At the r²SCAN level, an O atom (bonded to 3 Ga; 3.01 Å from the defect) at an O vacancy (charge 0; the missing O was bonded to 1 In and 2 Ga; nearest metals Ga at 1.5 Å, In at 1.6 Å, Ga at 2.6 Å, Ga at 3.3 Å and In at 3.4 Å) in amorphous InGaO_x (In/Ga = 1/1) (remark: such values missed their lab check; a learned potential made the glass) shows a quadrupole coupling C_Q of ¹⁷O of 6.29 MHz and a field-gradient asymmetry η of 0.64.
At the LAK ΔSCF on r2SCAN geometries level, an O atom (neighbours Zn at 1.86 Å (which has 4 O), Zn at 1.95 Å (4 O), In at 2.02 Å (5 O); 2.81 Å from the defect) at an O vacancy holding one H (charge -1; as H on metal; the missing O was bonded to 1 Ga and 3 Zn; nearest metals Zn at 1.7 Å, Ga at 2.1 Å, Zn at 2.5 Å, Zn at 2.8 Å and In at 2.8 Å) in amorphous 2:1:2 indium-gallium-zinc oxide (remark: not checked against measurements; a learned potential made the glass; it may ionize in a larger cell; metals trap two of the electrons, and in HSE06 such forms are almost never as stable as charge +1; without the cell's charged background, about 0.2 eV higher per unit of positive charge) shows a core-level O 1s binding-energy shift (relative to its element's mean in the defect-free film) of -0.22 eV.
According to r2SCAN+rVV10, the band of the umbrella of CH3 bonded to N (mixed with the antisymmetric deformation of CH3 bonded to Si; 2 modes per cell) at the reacting site after the step SiMe3(NMe2) → SiMe3* + NMe2* on pristine InAs(110) (1.6 nm² per periodic cell) (remark: not checked against measurements; the product may have lower forms) has an infrared intensity (per cell, field normal to the surface) of 5.5 km/mol.
According to GGA-PBEsol, the band of the N-H stretch of NH bonded to C and Hf (one mode per cell) at the reacting site after the step O-HfCl3* + MeNH2 → O-HfCl2(NHMe)* + HCl (earlier: HfCl4 binds at O-H and loses Cl as HCl) on α-cristobalite SiO2(101) with 4.9 single silanols per nm² (1.6 nm² cell) (remark: another conformer than in r2SCAN+rVV10; the product may have lower forms) has a mean length of the stretching bonds of 1.029 Å.
At the ωB97M-V/SMD//B3LYP-D4 level, the intermediate in the aqueous oxidation of the Al-As bond of AlCl2(H2O)-AsH2 (a cluster model of AlAs) by Br2 (3 further explicit waters, etchant at 1 mol/L, multistep oxidation; at this point: with the bond whole and no new group other than water on the metal after the oxidant has split) shows a Al-As Wiberg bond order (bond to the leaving group) of 0.33, an intrinsic atomic orbital charge on the central Al of 1.13 e and an intrinsic atomic orbital charge on the leaving As of 0.44 e.
At the r2SCAN+rVV10 level, a Si atom (bonded to 2 N and 2 C) of intact adsorbed SiMe2(NMe2)2 on bare Ta(110) surface (adsorbed at a surface density of 0.81 × 10¹⁴ per cm²) (remark: at best metastable, as a reacted form is lower) shows a bond length Si-N of 1.81 Å, a shortest bond length Si-C of 1.86 Å, a longest bond length Si-C of 1.88 Å and a height above the adsorbate-free surface's top heavy atom of 3.4 Å.
At the ωB97M-V/SMD//B3LYP-D4 level, the transition state in the aqueous oxidation of the Si-Ge bond of SiH(GeH3)2-GeH3 (a cluster model of SiGe) by H2SO5 (3 further explicit waters, etchant at 1 mol/L, its parts already together, one-step oxidation; at this point: Si-O forms, Ge-O forms, Si-Ge breaks, O-O breaks and 2 H transfers) shows a Si-Ge Wiberg bond order (bond to the leaving group) of 0.77, an intrinsic atomic orbital charge on the central Si of 0.45 e, an intrinsic atomic orbital charge on the leaving Ge of 0.21 e and a Si-O Wiberg bond order (forming bond) of 0.39.
According to RPBE//r2SCAN+rVV10, the etch step (*Ge)2(*GeH)Ge(SH) + HBr(g) → (*Ge)2(*GeH)GeBr + H2S(g) (HBr replacing SH) on slab of Ge(100)-(2×1) with one SH and one H bonded to every dimer, SH lining one side of the row and H the other (reactive Ge, pre-reaction bond lengths S 2.27, Ge 2.45, Ge 2.46, Ge 2.51 Å, 2.27 Å bond broken, 1.28 nm² supercell) (remark: r2SCAN+rVV10 missed its lab check on barriers) has an activation barrier (from the adsorbed state) of 0.83 eV, a transition-state energy (relative to the separated reactants) of 0.82 eV and a reverse barrier (from the adsorbed products) of 1.10 eV.
According to B3LYP-D4/C-PCM, the breaking of the W-O bond in a cluster model of WO3, WO2(OH)-OWO2OH, on reaction with HF in the aqueous phase (6 added explicit waters, c(etchant) = 1 mol/L, via initial addition of the new group to the metal) (remark: this method missed its lab check; the metal has fewer neighbors than in many solids, so may react far more easily than its film; the metal may hold too few waters; ωB97M-V's barriers on metals are below measured ones; forms with a further bridge, which can be much lower, were left out) has a Gibbs energy rise at 25 °C (between the two points that set ωB97M-V's barrier) of 57.5 kJ/mol.
According to GGA-PBEsol, diffusion of the pair of substitutional Cl and a vacancy on Si sites along the (103)[010] symmetric tilt grain boundary in C11b MoSi2 (remark: not checked against measurements) has a migration barrier (along [010]) of 2.07 eV, a migration barrier (along [-301]) of 2.61 eV, a migration barrier in the easiest direction minus the bulk's of 0.66 eV and a migration barrier in the easiest direction minus the bulk's, plus the segregation energy of -0.83 eV.
According to harmonic transition-state theory on r2SCAN+rVV10//rev-vdW-DF2, SiCl4* dissociation to SiCl3* and Cl* on CH3-precovered (8.8 nm⁻²), Si-terminated C54-TiSi2(111) (slab cell with a surface area of 1.36 nm²) (remark: the same calculation in rev-vdW-DF2 missed its lab check on clean surfaces' barriers; the surface itself rearranges; may include a further rebuilding of the surface; the barrier may be too low, as DFT didn't follow the whole path; may be too fast, as any rise to the separated fragments isn't counted) has a log10 of the forward rate constant in s⁻¹ (200 °C) of -6.4, a log10 of the forward rate constant in s⁻¹ (300 °C) of -3.0, a log10 of the forward rate constant in s⁻¹ (400 °C) of -0.7 and a log10 of the reaction probability per collision from the gas (300 °C, if the layer doesn't block it) of -15.9.
At the rev-vdW-DF2 level, an ordered monolayer of the amine C6H7N (R-NH2 → RNH2*, R = phenyl) on clean rhenium (0001) surface (packing density 5.08 molecules/nm², 2 per supercell) (remark: not checked against measurements; not every molecule is bonded to the surface) shows a reaction energy per molecule (from the uncoated surface and the gas, negative if favourable) of -0.95 eV and a reaction energy per area (from the uncoated surface and the gas, negative if favourable) of -4.8 eV/nm².
According to r2SCAN ΔSCF, a Ga atom (neighbours O at 1.83, 1.86, 1.91 and 1.93 Å; nearest metal Ga at 2.72 Å; 2.26 Å from the defect) at an O vacancy (charge +2; the missing O was bonded to 3 Ga; nearest metals Ga at 1.8 Å, Ga at 2.3 Å, Ga at 2.4 Å, Ga at 2.5 Å and In at 3.5 Å) in amorphous In-Ga oxide (In:Ga = 1:5) (remark: not checked against measurements; a learned potential made the glass; without the cell's charged background, about 0.2 eV higher per unit of positive charge) has a core-level Ga 2p binding-energy shift (relative to its element's mean in the defect-free film) of 0.99 eV.
According to r2SCAN+rVV10, a shorted capacitor of wurtzite Al0.86Sc0.14N (0001) between WSi2(110) electrodes (8 cation planes thick, ordered alloy with zigzag chains of the rarer cation, tetragonal WSi2 strained to fit the film, abrupt single-domain model, planes counted from the interface that the polarization points away from) (remark: not checked against measurements; the electrode is strained by up to 7.7%; an electrode reconstructed) has a density of states at the Fermi level in cation plane 1 of 0.017 per eV per cation, a density of states at the Fermi level in cation plane 2 of 0.0010 per eV per cation, a density of states at the Fermi level in cation plane 3 of 0.00011 per eV per cation, a density of states at the Fermi level in cation plane 4 of 2.3e-05 per eV per cation, a density of states at the Fermi level in cation plane 5 of 9.7e-05 per eV per cation and a density of states at the Fermi level in cation plane 6 of 0.00066 per eV per cation.
According to binary-encounter-Bethe (BEB) theory on G0W0 levels//ωB97X-D3(BJ), gaseous Ge(Me-amd)2 (name: bis(N,N'-dimethylacetamidinato)germanium) (remark: not checked against measurements) has an electron energy at the peak of the ionization cross section of 70 eV.
According to r2SCAN ΔSCF on HSE06 geometries, an O atom (bonded to 3 Si at 1.75 to 1.85 Å; 0.1 Å from the defect's centre; 0.3 Å into the amorphous Si4O5N2 from the interface) at an N vacancy (charge +1; 0.4 Å into the amorphous Si4O5N2 from the interface) in a stack of Si4O5N2/Si(001) (remark: atoms' shifts narrowly missed their lab check; one small model of the interface; atoms move off their sites) has a core-level O 1s binding-energy shift (relative to the same atom without the defect) of 1.87 eV.
According to PBEsol ΔSCF on r2SCAN+rVV10 geometries, a surface N atom (bonded to H and Si, and to Si of the adsorbate; accepting an H bond from N, donating an H bond to N; level with the adsorbate-free surface's top heavy atom) beside the adsorbed product of the step N-SiH(NMe2)2* + H → N-SiH(NMe2)* + HNMe2 (earlier: SiH(NMe2)3 binds at N-H and loses NMe2 as HNMe2) on β-Si3N4(0001) slab terminated by 6.0 NH2 and 6.0 NH per square nanometer of surface (adsorbed at a surface density of 0.67 × 10¹⁴ per cm²) (remark: its lab check passed, but had no case like this; the product may have lower forms) has a core-level N 1s binding energy (from the vacuum level of the adsorbate-free surface, calibrated to one measured line) of 401.40 eV and a core-level N 1s binding-energy shift (relative to the substrate's own line) of 0.85 eV.
At the HSE06 on r2SCAN geometries level, ZnO (P63mc) with Mn on 6.25% of the Zn sites (2.6×10²¹ cm⁻³) (periodic array of neutral dopants, at the undoped r2SCAN lattice, no spin-orbit coupling) (remark: not checked against measurements; the valence band edge is ill-defined) shows a calculated mean energy of the majority-spin Mn d level in the gap (above the valence band edge) of 0.60 eV, a calculated bottom of the majority-spin Mn d level in the gap (above the valence band edge) of 0.40 eV, a calculated top of the majority-spin Mn d level in the gap (above the valence band edge) of 0.93 eV, a filling of the majority-spin Mn d level in the gap of 100 % and a share on Mn of the majority-spin Mn d level in the gap of 59 %.
At the r2SCAN+rVV10 + harmonic transition-state theory on rescaled rev-vdW-DF2 geometries and vibrations level, diffusion of N toward the bulk at the stepped Ru(10-15) surface (nitrogen coverage 1.0 nm⁻², from the most favorable site on the surface to the most favorable one at most 2.15 Å beneath it) (remark: the same calculation in rev-vdW-DF2 missed its lab check) shows a log10 of the rate constant in s⁻¹ (200 °C) of -6.0, a log10 of the rate constant in s⁻¹ (300 °C) of -2.7 and a log10 of the rate constant in s⁻¹ (400 °C) of -0.4.
According to transition-state theory on HSE06//r2SCAN+rVV10 with r2SCAN+rVV10's prefactor, a Sn monomer on bare GaN(10-10) (remark: the same calculation in r2SCAN+rVV10 missed its lab check on barriers; the program warned about an electronic state; assumes that the spin changes freely along the path) has a rate per path of hopping in the second easiest direction (25 °C) of 6.6e-15 s⁻¹, a rate per path of hopping in the second easiest direction (100 °C) of 1.5e-09 s⁻¹, a rate per path of hopping in the second easiest direction (250 °C) of 0.0019 s⁻¹ and a rate per path of hopping in the second easiest direction (400 °C) of 4.5 s⁻¹.
According to r²SCAN, an O atom (bonded to 2 Si at 1.61 to 1.65 Å with an angle of 144°; 2.7 Å from the defect's centre; 4.7 Å into the amorphous SiO2 from the electrode's outer plane) at N on O's site (2.1 Å into the amorphous SiO2 from the electrode's outer plane) in a stack of amorphous HfO2 and amorphous SiO2 between TiN(001) electrodes with 1.7 more O per nm² (remark: one small model of the interface; the stack has a lower, rebuilt form) has a Bader charge of O (ground state) of -1.68 e and a gain of electrons on the atom with a core hole (in the bands within about 1 eV of the Fermi level) of 0.00.
At the r2SCAN with HSE06 band edges level, C on La's site in rhombohedral LaAlO3 (space group R-3c) (with the pure elements as reservoirs) (remark: not checked against measurements) shows a formation energy with Fermi level in mid gap of 10.92 eV and a most stable charge with Fermi level in mid gap of 1 e.
At the r2SCAN-D4/SMD//B3LYP-D4 level, the cleavage of the Ge–Si bond by aqueous NH2O⁻ in the GeH(SiH3)(OH)-SiH3 cluster model of SiGe (3 additional explicit water molecules, 1 M etchant, associative pathway, not the lowest path found) (remark: this method missed its lab check; rough, as a constrained structure stands in for a saddle; ωB97M-V's barriers for Ge and SiGe are far above those from measured etch rates) shows a Gibbs energy barrier at 25 °C (largest rise from the reactants or any minimum reached first) of 92.5 kJ/mol.
According to r2SCAN on HSE06 geometries, Pd on a lattice site (Pd_C) in carbon (space group Fd-3m, No. 227) (S = 1/2 center, net charge +1, symmetry ~C3v) has a net spin on all the C atoms of 0.81 electrons and a net spin on all the Pd atoms of 0.20 electrons.
According to HSE06 ΔSCF on r2SCAN+rVV10 geometries, a C atom (in C4H11N2Zr; bonded to 3 H and N; one of 3 alike) of the adsorbed product of the step O-Zr(NMe2)3* → O-Zr(NMe2)(NMeCH2)* + HNMe2 (earlier: Zr(NMe2)4 binds at O-H and loses NMe2 as HNMe2) on hydroxylated (-111) surface of monoclinic ZrO2 with 4.5 bridging OH groups per nm² (adsorbed at a surface density of 0.75 × 10¹⁴ per cm²) (remark: not checked against measurements; the product may have lower forms) has a core-level C 1s binding-energy shift (relative to C bonded to 3 H and N in gaseous Zr(NMe2)4, a mean over 8 such atoms) of -0.78 eV.
According to r2SCAN+rVV10, a substrate-free Hf0.5Zr0.5O2 film with a thickness of 8 cation layers, cut parallel to the (011) plane of the polar Pca21 crystal (c-axis polarization, plane-by-plane Hf/Zr alternation, top and bottom each with 1 NH in place of O per 37 Å² cell) (remark: not checked against measurements; the bare film is only metastable; it may have no barrier to the lower form; sensitive to the arrangement of H; only metastable) has a change in ionisation energy from the bare film (from the bulk band edge, mean of both faces) of -0.10 eV.
At the r2SCAN+rVV10 level, the band of the bend of OH bonded to two Zn (mixed with the bend of OH bonded to Ga; the higher in wavenumber of 2 such; one mode per cell) at the reacting site before the step O-H* + O-AlMe2* → (O)2AlMe* + CH4 (earlier: AlMe3 monomer binds at O-H and loses Me as CH4) on amorphous InGaZnO4 with a surface OH density of 6.9 nm⁻² (1.2 nm² per periodic cell) (remark: such values missed their lab check in r2SCAN+rVV10; one small patch, and a learned potential made the glass; noisy force constants) shows a harmonic wavenumber of 868 cm-1 and a harmonic wavenumber with D in place of H of 655 cm-1.
At the transition-state theory on r2SCAN+rVV10 level, the reaction Si-O + CH3OH → Si-OCH3 + H-O of one molecule with one Si-O bond in amorphous HfSiO4 network (one site chosen for a low-lying TS, bond length 1.62 Å, attacked Si neighbors: 4 O, leaving O neighbors: 1 Si + 2 Hf, angles to the bond: 93°, 171°) (remark: not checked against measurements; a learned potential made the glass; other bonds change too; the highest of 2 saddles; includes the molecule's move from another atom, where it may react more easily; the attacked bond doesn't fully break; a higher saddle may lie on the way; no tunnelling or back reaction) shows a log10 of the prefactor in s⁻¹ (including the zero-point term, 25 °C) of 14.6, a log10 of the prefactor in s⁻¹ (including the zero-point term, 400 °C) of 13.6 and a log10 of the prefactor in s⁻¹ (including the zero-point term, 900 °C) of 13.3.
At the G0W0@ωB97X-D3(BJ)//ωB97X-D3(BJ) level, gaseous P(NEtMe)2(OH) (name: bis(ethylmethylamino)(hydroxy)phosphine) shows a binding energy of occupied level 1 (counted from the highest, with levels of like energy grouped) of 8.1 eV, a binding energy of occupied level 2 (counted from the highest, with levels of like energy grouped) of 8.7 eV, a binding energy of occupied level 3 (counted from the highest, with levels of like energy grouped) of 9.5 eV, a binding energy of occupied level 4 (counted from the highest, with levels of like energy grouped) of 11.9 eV, a binding energy of occupied level 5 (counted from the highest, with levels of like energy grouped) of 12.4 eV and a binding energy of occupied level 6 (counted from the highest, with levels of like energy grouped) of 12.7 eV.
According to HSE06 ΔSCF, a Si atom (bonded to 3 O at 1.58 to 1.59 Å and 1 F at 1.68 Å; bonded to the added F; 1.4 Å into the amorphous SiO2 from the interface) at a regular Si-Si bond with added F (charge +1; 0.2 Å into the amorphous SiO2 from the interface) in a stack of SiO2/Si(001) (remark: atoms' shifts narrowly missed their lab check; one small model of the interface; the frozen core made Si's shifts 12% too large in test molecules; includes this model's interface dipole) has a core-level Si 2p binding-energy shift (relative to the mean line inside the Si without the defect) of 5.53 eV.
According to r2SCAN+rVV10, gallium- and lutetium-codoped wurtzite AlN, with 4.17% and 4.17% of cation sites occupied, respectively (no applied stress, one quasirandom Al44Ga2Lu2N48 supercell, single-domain homogeneous reversal by way of the h-BN-type structure) has a mean travel of the anions relative to the cations of 1.178 Å and an effective charge of an anion over its travel of -2.97 e.
At the G0W0@ωB97X-D3(BJ)//ωB97X-D3(BJ) level, gaseous Ir(MeCp)(C4H6) (name: (butadiene)(methylcyclopentadienyl)iridium) (remark: not checked against measurements) shows a binding energy of occupied level 13 (counted from the highest, with levels of like energy grouped) of 15.0 eV, a binding energy of occupied level 14 (counted from the highest, with levels of like energy grouped) of 16.5 eV, a binding energy of occupied level 15 (counted from the highest, with levels of like energy grouped) of 17.2 eV, a binding energy of occupied level 16 (counted from the highest, with levels of like energy grouped) of 17.8 eV, a binding energy of occupied level 17 (counted from the highest, with levels of like energy grouped) of 18.2 eV and a binding energy of occupied level 18 (counted from the highest, with levels of like energy grouped) of 20.2 eV.